{"formula": "Sc₃Cu₂Ag", "sg": "P4/mmm", "case": "(1 0 2) facet", "xc": "r²SCAN+rVV10", "surface energy [J/m2]": 1.68}
{"formula": "VFeAs₂", "sg": "Pmc2₁", "case": "(0 1 1) facet", "xc": "DFT-r2SCAN", "surface energy [J/m2]": 1.04}
{"formula": "PtCd7Sb16", "sg": "I222", "case": "(213) surface", "xc": "r²SCAN+rVV10", "surface energy [J/m2]": 0.44}
{"formula": "Ti₆Si₂B", "sg": "P6̄2m", "case": "(213̄0) facet", "xc": "DFT-r2SCAN", "surface energy [J/m2]": 2.52}
{"formula": "UMoC₂", "sg": "Pnma", "case": "(1 1 1) facet", "xc": "DFT-PBEsol", "surface energy [J/m2]": 2.71}
{"formula": "Zr₅N₂", "sg": "C2/c", "case": "(5 1 0) facet", "xc": "DFT-PBEsol", "surface energy [J/m2]": 1.95}
{"formula": "Zr₅CSb₃", "sg": "P6₃/mcm", "case": "(213̄0) facet", "xc": "DFT-r2SCAN", "surface energy [J/m2]": 1.20}
{"formula": "La₂ZnO₄", "sg": "Pnma", "case": "(2 1 0) facet", "xc": "r²SCAN+D4", "surface energy [J/m2]": 0.76}